Crystal & Space group & Case & Functional & Remark & Result & expt. \\
\hline
Al$_{7}$CuCo$_{4}$Rh$_{2}$ & Amm2, no. 38 & +3.6% shear strain between [100] and [010] & GGA-PBEsol & - & density of states N(E) averaged over approximately E$_{F}$ ± 0.4 eV 0.443 states/eV per atom; elastic strain energy 6.579 meV/atom & - \\
NaCl-type BaSe & - & at 2 GPa & HSE06@PBE & - & calculated VBM–CBM gap 2.61 eV & BaSe (NaCl structure, Fm-3m) at ambient pressure: band gap = 3.42 eV (2 K, indirect, X-Gamma) \\
Ti$_{3}$CaSr$_{2}$O$_{9}$ & P4/mmm, no. 123 & at 4.5 GPa & DFT-LDA & - & calculated VBM–CBM gap 1.81 eV & - \\
Al$_{2}$YLaO$_{6}$ & P4/mmm, no. 123 & -0.8% uniaxial strain along [001] & SevenNet-l3i5 (machine-learned potential) & - & elastic strain energy 0.512 meV/atom; uniaxial tensile stress (negative in compression) -1.909 GPa & - \\
ordered CoGe$_{0.625}$Si$_{0.375}$ & R3, no. 146 & at 6 GPa & GGA-PBE & - & volume change -3.045 % & - \\
wurtzite AlN & P63mc & +0.75% biaxial strain in the (0001) plane & GW (G0W0 from PBE) & - & calculated direct band gap 5.684 eV & unstrained AlN (wurtzite, P63mc): band gap = 6.28 eV (300 K) \\
HfTe$_{2}$ & - & two-dimensional structure, +2% biaxial strain in its plane & PET-OMat-S (machine-learned potential) & - & elastic strain energy 5.058 meV/atom; mean in-plane stress (σ$_{xx}$ + σ$_{yy}$)/2 (negative in compression) 0.881 N/m & - \\
SnTaSr$_{2}$O$_{6}$ & P4/mmm, no. 123 & - & GGA-PBEsol & - & ΔE$_{f}$ -2.57 eV per atom & - \\
SnCdO$_{2}$ & P4mm, no. 99 & - & SevenNet-l3i5 (machine-learned potential) & doubtful: it includes the strain energy of another functional's geometry & ΔE$_{f}$ -0.99 eV per atom & - \\
Pd$_{2}$CaAs$_{2}$ & I4/mmm, no. 139 & -1.5% biaxial strain in the (001) plane & r²SCAN & - & density of states N(E) averaged over approximately E$_{F}$ ± 0.2 eV 0.382 states/eV per atom; elastic strain energy 3.359 meV/atom; average in-plane stress (σ$_{xx}$ + σ$_{yy}$)/2 (tensile > 0) -1.850 GPa & - \\
chalcopyrite GaCuSe$_{2}$ & - & - & DFT-LDA & doubtful: the gap is so narrow that the bands may be crossed or inverted & calculated direct band gap 0.034 eV & band gap = 1.68 eV (bulk) \\
Y4AgHg2In & R-3m & - & optB88-vdW & - & density of states N(E) averaged over approximately E$_{F}$ ± 0.2 eV 1.072 states/eV per atom & - \\
BiTiO$_{3}$ & R$\bar{3}$, no. 148 & - & PBE+D3(BJ) & - & a 5.401 angstrom; lattice constant c 16.08 angstrom; density ρ 7.476 g cm⁻³; ⟨d$_{NN}$⟩ 1.999 angstrom & - \\
WMn & Cmmm & - & GGA-PBEsol & doubtful: it includes the strain energy of another functional's geometry & ΔE$_{f}$ 0.14 eV per atom & - \\
PbSnAsBi & R3m, no. 160 & - & LAK & - & calculated VBM–CBM gap 0.00 eV & - \\
3R-NbS$_{2}$ & - & +1.5% shear strain between [0001] and [11-20] & DFT-LDA & - & calculated VBM–CBM gap 0.00 eV & unstrained NbS2 (2H, P63/mmc): band gap = 0 eV (a metal, no gap) \\
BiGaMn$_{6}$ & P$\bar{6}$m2, no. 187 & +1.6% uniaxial strain along [0001] & GGA-PBE & - & density of states N(E) averaged over approximately E$_{F}$ ± 0.2 eV 0.886 states/eV per atom; degree of spin polarisation around E$_{F}$ -1.65 %; maximum atom-resolved spin moment 1.915 μ_B & - \\
VTi$_{3}$Si$_{4}$ & Pmmm, no. 47 & - & GGA-PBE & - & ΔE$_{f}$ -0.47 eV per atom & - \\
ordered Ge$_{0.9375}$Si$_{0.0625}$ & Pm, no. 6 & -4.5% uniaxial strain along [010] & GGA-PBEsol & - & distance from Si to its farthest first-shell neighbor 2.424 angstrom; avg. transverse strain ε$_{T}$ 0.994 % & - \\
ordered In$_{0.5}$Ga$_{0.5}$As & P3m1, no. 156 & +1.5% biaxial strain in the (11-20) plane & GGA-PBEsol & without LO-TO splitting & ω$_{max}$(Γ) 240 cm-1 & - \\
CuNi$_{5}$Se$_{6}$ & R$\bar{3}$, no. 148 & - & DFT-LDA & - & average volume per atom 14.6 Å3/atom & - \\
hcp Os & - & at 5 GPa & GGA-PBEsol & - & volume change -1.095 % & - \\
HfZrTi2O8 & C2/m & - & r²SCAN & - & electron effective mass 1.28 m0 & - \\
ZnCaO$_{2}$ & R$\bar{3}$m, no. 166 & R3m order with 50% unlike pairs & GGA-PBEsol & - & E − E(R$\bar{3}$m order, 25% unlike pairs) -12.09 meV/atom & - \\